{"formula": "hexagonal Mn6Mo6P7", "sg": "#174", "xc": "GGA-PBE", "energy of formation [eV per atom]": -0.51}
{"formula": "tetragonal WAs", "sg": "#109", "xc": "MACE-MPA-0 (machine-learned potential)", "energy of formation [eV per atom]": 0.16}
{"formula": "orthorhombic GeTi2O6", "sg": "#21", "xc": "GGA-PBEsol", "energy of formation [eV per atom]": -2.59}
{"formula": "HfZr2Se6", "sg": "I4/mmm", "xc": "GGA-PBEsol", "energy of formation [eV per atom]": -1.02}
{"formula": "orthorhombic CdLaLiSb2", "sg": "#47", "xc": "GGA-PBEsol", "energy of formation [eV per atom]": -0.61}
{"formula": "monoclinic HfSiC2", "sg": "#6", "xc": "GGA-PBE", "energy of formation [eV per atom]": -0.18}
{"formula": "orthorhombic NbTiO4", "sg": "#65", "xc": "vdW-DF-C09", "remark": "doubtful: it includes the strain energy of another functional's geometry", "energy of formation [eV per atom]": -3.06}
{"formula": "monoclinic Al6WTi", "sg": "#12", "xc": "PET-OMat-S (machine-learned potential)", "energy of formation [eV per atom]": -0.29}
{"formula": "SnCSi2O8", "sg": "Pmmm", "xc": "MACE-MPA-0 (machine-learned potential)", "energy of formation [eV per atom]": -1.43}
{"formula": "tetragonal Sn2GeSiO8", "sg": "#82", "xc": "GGA-PBE", "remark": "doubtful: it includes the strain energy of another functional's geometry", "energy of formation [eV per atom]": -1.72}
{"formula": "monoclinic Cr2F5", "sg": "#15", "xc": "GGA-PBEsol", "remark": "doubtful: it includes the strain energy of another functional's geometry", "energy of formation [eV per atom]": -2.40}
{"formula": "cubic VSi", "sg": "#216", "xc": "GGA-PBE", "energy of formation [eV per atom]": 1.00}
{"formula": "rhombohedral Ga2AlYN4", "sg": "#160", "xc": "PET-MAD-S 1.6 (machine-learned potential)", "energy of formation [eV per atom]": -0.83}
{"formula": "rhombohedral PtMoZrSe6", "sg": "#146", "xc": "GGA-PBE", "remark": "doubtful: it includes the strain energy of another functional's geometry", "energy of formation [eV per atom]": -0.59}
{"formula": "tetragonal Mn4Ba3Si16", "sg": "#139", "xc": "GGA-PBE", "energy of formation [eV per atom]": -0.07}
{"formula": "laihunite (Fe3Si2O8)", "xc": "PBE+U", "energy of formation [eV per atom]": -2.37}
{"formula": "tetragonal Co3V", "sg": "#139", "xc": "GGA-PBEsol", "energy of formation [eV per atom]": -0.15}
{"formula": "tetragonal Pb2SSe", "sg": "#115", "xc": "LDA", "energy of formation [eV per atom]": -0.24}
{"formula": "trigonal Cu7MgS6Se2", "sg": "#156", "xc": "LDA", "remark": "doubtful: it includes the strain energy of another functional's geometry", "energy of formation [eV per atom]": -0.38}
{"formula": "cubic MoCoBa2O6", "sg": "#225", "xc": "GGA-PBE", "energy of formation [eV per atom]": -2.24}
{"formula": "LaGa2N3", "sg": "P-3m1", "xc": "PET-OMat-S (machine-learned potential)", "energy of formation [eV per atom]": -0.27}
{"formula": "tetragonal CuAl2", "sg": "#123", "xc": "LDA", "energy of formation [eV per atom]": -0.05, "experiment": "CuAl2 (I4/mcm): formation enthalpy = -9.75 kcal/mol (298 K)"}
{"formula": "trigonal Ag2LiNaTe2", "sg": "#164", "xc": "LDA", "remark": "doubtful: it includes the strain energy of another functional's geometry", "energy of formation [eV per atom]": -0.49}
{"formula": "HfSnO4", "sg": "P-4m2", "xc": "GGA-PBE", "energy of formation [eV per atom]": -2.47}
{"formula": "V2SbTe2", "sg": "P63/mmc", "xc": "rev-vdW-DF2", "energy of formation [eV per atom]": -0.17}
{"formula": "B4N3Sb", "sg": "Imm2", "xc": "PBE+D3(BJ)", "energy of formation [eV per atom]": 0.12}
{"formula": "rhombohedral Zr3Si3N8", "sg": "#146", "xc": "LDA", "remark": "doubtful: it includes the strain energy of another functional's geometry", "energy of formation [eV per atom]": -1.44}
{"formula": "Pb2InVO6", "sg": "P4/mmm", "xc": "AM05", "remark": "doubtful: it includes the strain energy of another functional's geometry", "energy of formation [eV per atom]": -1.48}
{"formula": "monoclinic Nb4Ta2Se15", "sg": "#8", "xc": "SevenNet-l3i5 (machine-learned potential)", "energy of formation [eV per atom]": -0.50}
{"formula": "tetragonal Ge3SnTi2O9", "sg": "#123", "xc": "LAK", "remark": "doubtful: it includes the strain energy of another functional's geometry", "energy of formation [eV per atom]": -1.85}
{"formula": "rhombohedral MoWS4", "sg": "#160", "xc": "GGA-PBE", "remark": "doubtful: it includes the strain energy of another functional's geometry", "energy of formation [eV per atom]": -0.87}
{"formula": "tetragonal Ta3SbO10", "sg": "#99", "xc": "GGA-PBE", "energy of formation [eV per atom]": -2.28}